{"formula": "tetragonal lanthanum platinum germanide LaPt2Ge2", "sg": "I4/mmm, #139", "case": "fixed LaNi2Ge2 cell", "xc": "SCAN+rVV10", "density of states within about 0.2 eV of the Fermi level [states/eV per atom]": 0.622}
{"formula": "CMo2", "sg": "P-3m1", "case": "-1.5% biaxial strain in the (10-10) plane", "xc": "DFT (PBEsol)", "density of states within about 0.2 eV of the Fermi level [states/eV per atom]": 0.455, "mean Fermi velocity [10⁵ m/s]": 6.554, "energy relative to the unstrained cell [meV/atom]": 10.24, "mean in-plane stress, positive in tension [GPa]": -9.169}
{"formula": "trigonal Hf2ZrS4Te2", "sg": "P3m1, #156", "case": "under an applied pressure of 2 GPa", "xc": "HSE06+D3(BJ)", "density of states within about 0.2 eV of the Fermi level [states/eV per atom]": 0.172}
{"formula": "cubic copper phosphide Cu2P", "sg": "Fm-3m, #225", "xc": "hybrid DFT (HSE06)", "density of states within about 0.2 eV of the Fermi level [states/eV per atom]": 0.327, "mean Fermi velocity [10⁵ m/s]": 9.272}
{"formula": "LaAu2AgAl2", "sg": "P-3m1", "xc": "DFT (r2SCAN)", "density of states within about 0.2 eV of the Fermi level [states/eV per atom]": 0.465, "Drude plasma energy (mean over directions) [eV]": 5.135, "Drude plasma energy (in the basal plane) [eV]": 5.857, "Drude plasma energy (along c) [eV]": 3.240, "resistivity times mean free path, ρλ (mean over directions) [10⁻¹⁶ Ω m²]": 13.50, "resistivity times mean free path, ρλ (in the basal plane) [10⁻¹⁶ Ω m²]": 10.67}
{"formula": "trigonal HfMo3C2N2", "sg": "P-3m1, #164", "xc": "optB88-vdW", "density of states within about 0.2 eV of the Fermi level [states/eV per atom]": 0.252}
{"formula": "orthorhombic tantalum tungsten zirconium carbide Ta2WZrC4", "sg": "Cmmm, #65", "xc": "hybrid DFT (HSE06)", "density of states within about 0.2 eV of the Fermi level [states/eV per atom]": 0.250}
{"formula": "NiAs-type NbS", "case": "-3% biaxial strain parallel to (10-10)", "xc": "DFT (PBEsol)", "density of states within about 0.2 eV of the Fermi level [states/eV per atom]": 0.578, "mean Fermi velocity [10⁵ m/s]": 5.658, "energy relative to the unstrained cell [meV/atom]": 26.91, "mean in-plane stress, positive in tension [GPa]": -10.25}
{"formula": "trigonal In2GaN2As", "sg": "P3m1, #156", "xc": "hybrid DFT (HSE06)", "density of states within about 0.2 eV of the Fermi level [states/eV per atom]": 0.064, "shear modulus (Hill average) [GPa]": 44.90, "Young's modulus (Hill average) [GPa]": 118.4, "elastic constant C11 [GPa]": 182.7, "elastic constant C12 [GPa]": 81.15, "elastic constant C13 [GPa]": 62.20}
{"formula": "trigonal yttrium nitride Y2N", "sg": "P-3m1, #164", "xc": "r²SCAN+rVV10", "density of states within about 0.2 eV of the Fermi level [states/eV per atom]": 1.040, "mean Fermi velocity [10⁵ m/s]": 2.532}
{"formula": "tetragonal calcium indium gallium phosphide Ca2InGaP2", "sg": "P4mm, #99", "case": "under an applied pressure of 3 GPa", "xc": "DFT (r2SCAN)", "density of states within about 0.2 eV of the Fermi level [states/eV per atom]": 0.236}
{"formula": "tetragonal Zn-Zr-Ti compound ZnZr3Ti2", "sg": "P4/mmm, #123", "case": "fixed MgZr3Ti2 cell", "xc": "DFT (LDA)", "density of states within about 0.2 eV of the Fermi level [states/eV per atom]": 1.302}
{"formula": "orthorhombic W-Nb-Mo compound WNb2Mo3", "sg": "Amm2, #38", "xc": "WC", "density of states within about 0.2 eV of the Fermi level [states/eV per atom]": 0.520}
{"formula": "HfNbO4", "sg": "I-4m2", "case": "at 12 GPa", "xc": "DFT (PBEsol)", "density of states within about 0.2 eV of the Fermi level [states/eV per atom]": 0.631, "Drude plasma energy (mean over directions) [eV]": 2.869, "Drude plasma energy (in the basal plane) [eV]": 3.231, "Drude plasma energy (along c) [eV]": 1.952, "resistivity times mean free path, ρλ (mean over directions) [10⁻¹⁶ Ω m²]": 16.28, "resistivity times mean free path, ρλ (in the basal plane) [10⁻¹⁶ Ω m²]": 14.58}
{"formula": "rhombohedral Ga4NP2Sb", "sg": "R3m, #160", "xc": "DFT (PBEsol)", "density of states within about 0.2 eV of the Fermi level [states/eV per atom]": 0.161}
{"formula": "cubic Y-Zn-In compound Y2ZnIn", "sg": "Fm-3m, #225", "case": "under biaxial strain of +1.5% in the (110) plane, other dimensions fixed", "xc": "DFT (PBEsol)", "density of states within about 0.2 eV of the Fermi level [states/eV per atom]": 0.744, "mean Fermi velocity [10⁵ m/s]": 3.152, "energy relative to the unstrained cell [meV/atom]": 5.220, "mean in-plane stress, positive in tension [GPa]": 2.264}